Computed values

S impurity at the fcc Ir Σ9 (221)[11̄0] symmetric tilt GB, on Ir sites, solute coverage 1.13 atoms/nm²
functional: DFT-r2SCAN
shortest S-Ir distance: 2.28 Å
Bader charge of the S solute: -0.20 e
expansion normal to the boundary, relative to the clean one: 0.02 Å